Computed values

Compound & Symmetry & Case & Method & Remark & Result \\
\hline
CoSi$_{2}$ & Fm-3m & C randomly substituted for Si, 12.1 per 100 lattice sites, or 18% of the Si sites & DFT-PBEsol & the lattice partly rebuilt itself on relaxing; not fully relaxed & shortest distance from C to the nearest C 2.34 Å; shortest distance from C to the nearest Co 1.83 Å; shortest distance from C to the nearest Si 1.86 Å; shortest distance from Co to the nearest Co 2.38 Å; shortest distance from Co to the nearest Si 2.14 Å; shortest distance from Si to the nearest Si 2.33 Å \\
WSi2 & I4/mmm & randomly placed C atoms on Si sites, 3.2 per 100 lattice sites, or 5% of the Si sites & DFT-PBEsol & many defects may have changed form on relaxing & shortest distance from C to the nearest C 3.26 Å; shortest distance from C to the nearest W 2.20 Å; shortest distance from C to the nearest Si 1.99 Å; shortest distance from W to the nearest W 3.03 Å; shortest distance from W to the nearest Si 2.49 Å; shortest distance from Si to the nearest Si 2.52 Å \\
TiSi$_{2}$ & Fddd & C randomly substituted for Si, 6.2 per 100 lattice sites, or 9% of the Si sites & DFT-PBEsol & - & shortest distance from C to the nearest C 2.78 Å; shortest distance from C to the nearest Ti 2.07 Å; shortest distance from C to the nearest Si 1.87 Å; shortest distance from Ti to the nearest Ti 2.70 Å; shortest distance from Ti to the nearest Si 2.40 Å; shortest distance from Si to the nearest Si 2.38 Å \\